DFT results

According to r2SCAN+rVV10, a free-standing (101) slab of polar orthorhombic (Pca21) Hf0.5Zr0.5O2 with 8 cation layers (polar axis c, Hf and Zr in alternate planes, at -1.5% biaxial strain, bare, faces named by its polarization as cut) (remark: not checked against measurements; the film left that phase as it relaxed, and what it became depends on the search) has a cation Bader charge averaged over cation layer 1 (layer 1 at the positive polar face) of 2.59 e, a cation Bader charge averaged over cation layer 2 (layer 1 at the positive polar face) of 2.64 e, a cation Bader charge averaged over cation layer 3 (layer 1 at the positive polar face) of 2.67 e, a cation Bader charge averaged over cation layer 4 (layer 1 at the positive polar face) of 2.67 e, a cation Bader charge averaged over cation layer 5 (layer 1 at the positive polar face) of 2.67 e and a cation Bader charge averaged over cation layer 6 (layer 1 at the positive polar face) of 2.67 e.

According to r2SCAN+rVV10, a slab model of the tetragonal HfO2 (110) surface (P42/nmc, free-standing, 6 cation layers) (ε_∥ = +1.5% (biaxial), both faces clean, symmetry constraints on, (hkl) in the 3.6 × 3.6 × 5.2 Å setting) (remark: not checked against measurements; keeps its phase only while its symmetry is held) has an avg. cation Bader charge, cation layer no. 1 from surface, avg. of both faces of 2.60 e, an avg. cation Bader charge, cation layer no. 2 from surface, avg. of both faces of 2.67 e and an avg. cation Bader charge, cation layer no. 3 from surface, avg. of both faces of 2.66 e.